With HSEsol, we obtain for a (100)-oriented Ba2HgSb2 surface (Cmc21) (4.9 Å thick) (remark: doubtful: it includes the strain energy of another functional's geometry) a surface energy γ of 0.5 J/m2.

Calculations on a slab model of the (110) surface of CrMnAl2 (thickness of about 10 Å, with substitution of the outermost Al by In) with PBEsol yield a nearest-neighbor distance averaged over all atoms of 2.387 Å, a geometric thickness (center to center of the outermost atoms) of 9.612 Å and a nearest-neighbor distance between a substituted site and the rest of the film of 2.648 Å.

Calculations on Pt9Zn2Sn (P4/mmm) with PBEsol yield a N(E) within ~0.4 eV of E_F of 0.691 states/eV per atom.

Calculations on a Cl atom occupying an O lattice site (4-fold site) in orthorhombic perovskite sodium uranate(V) (substituted fraction x = 1/24) with r2SCAN yield a total spin magnetic moment of the cell of 9 μB and a maximum local spin moment of 1.293 μB.

Calculations on Pt8PdCu2 (C2/m) with r2SCAN yield a volume per atom of 15 Å³ per atom.

With PBEsol, we obtain for a (110)-oriented RuRh2Pd surface (P4/mmm) (3.8 Å thick) a N(E) within ~0.2 eV of E_F of 2.042 states/eV per atom.

With HSEsol, we obtain for a (11-20)-oriented VTlF2 surface (R-3m) (6.5 Å thick) (remark: doubtful: this k-mesh is coarse for a metal) a vacuum work function of 2.8 eV.

Calculations on a nanosheet of AlSCl (P3m1) (2-layer-thick film) with LDA yield a cleavage energy of 0.2 J/m2.

With LMBJ, we obtain for O substituting for P (site 1 of 2) in Ga2PAs (Cm) (under +2% of biaxial strain in the (010) plane ({110} on the underlying cubic axes), 12.5% O) a calculated energy gap between occupied and unoccupied states of 0.000 eV.

With PBEsol+DMFT, we obtain for a (101)-oriented Ba3Cu2O6 surface (I4/mmm) (3.8 Å thick) a max. long-lived d moment (PM state) of 0.433 μB, a largest equal-time local magnetic moment of any d shell of 0.946 μB and a quasiparticle mass enhancement of 1.799.

Calculations on a nanosheet of PdP2S6 (C2) (3-layer-thick film) with rVV10 yield an electron affinity χ of 5.7 eV.

Calculations on a neutral vacant Pt site (site 1 of 2) in ZrTa2Pt2Se10 (P3m1) (45-site supercell, all Δμ = 0 relative to the elemental phases) with HSE06+D3(BJ) (remark: doubtful: it includes the strain energy of another functional's geometry) yield a ΔE_f of 3.8 eV.

Calculations on a neutral vacant S site (next to 2 Mo and 1 W) in WMoSTe3 (Pm) (24-site supercell, all Δμ = 0 relative to the elemental phases) with SG4 (remark: doubtful: it includes the strain energy of another functional's geometry) yield a ΔE_f of 3.8 eV.

Calculations on Ca3Mg4 (P63/m) with PBEsol yield an E_form of 0.0 eV/atom.

Calculations on a Sb atom occupying a Si lattice site in Ni3Si (trinickel silicide) (Pm-3m) (substituted fraction x = 1/8) with r2SCAN yield a N(E) within ~0.4 eV of E_F of 0.572 states/eV per atom.

With PBEsol+DMFT, we obtain for Ti3C2O (C2/m) a max. long-lived d moment (PM state) of 0.093 μB, a largest equal-time local magnetic moment of any d shell of 1.503 μB and a quasiparticle mass enhancement of 1.138.

Calculations on a Se atom occupying a S lattice site (site 6 of 8) in CdZn7S8 (Pm) (substituted fraction x = 1/16) with r2SCAN yield an a-axis lattice constant of 6.690 Å, a length of lattice vector b of 3.855 Å, a unit-cell edge length c of 12.69 Å, a mean dopant–neighbour distance over the 4 closest atoms of 2.459 Å and a ΔV_atom/V_atom of 0.950 %.

Calculations on Zr2IClBr4 (Amm2) with HSE06+D3(BJ) (remark: doubtful: it includes the strain energy of another functional's geometry) yield an E_form of -1.7 eV/atom.

With r2SCAN+rVV10, we obtain for Rh7Pt5 (C2/m) (remark: doubtful: it includes the strain energy of another functional's geometry) an E_form of 0.0 eV/atom.

Calculations on SrAu6Ga4 (P-6m2) with MS1 yield a N(E) within ~0.4 eV of E_F of 0.324 states/eV per atom.

With MACE-MPA-0 (machine-learned potential), we obtain for WRu2Si (P4/mmm) a lowest zone-center optical phonon frequency (negative if imaginary) of 93.93 cm-1.

Calculations on a slab model of the (010) surface of YPt2In (~9 Å thick, indexed on the ordered crystal's axes, outermost In replaced by Cd) with v2-sregTM yield a N(E) within ~0.2 eV of E_F of 0.528 states/eV per atom.

With PBEsol, we obtain for a neutral vacant O site in CaTeO4 (calcium tellurate) (I41/a) (24-site supercell, all Δμ = 0 relative to the elemental phases) a ΔE_f of 1.0 eV.

Calculations on the (110) surface of Rh3PtAl4 (P4/mmm) (6.2 Å film) with r2SCAN yield a nearest-neighbor distance averaged over all atoms of 2.563 Å, a slab thickness d between the centres of the outermost atoms of 4.449 Å and a minimum nearest-neighbour distance of 2.501 Å.